Cu$_3$VSe$_4$ in P$\bar{4}$3m, cubic was studied in HSE06 with spin-orbit coupling where it matters, at 300 K, where its hole density-of-states effective mass (HSE06) equals 1.14 m0.

Within DFT (r2SCAN), Sc$_5$Te$_2$ in C2/c, monoclinic is found to have a cell volume per atom of 25.1 Å³ per atom.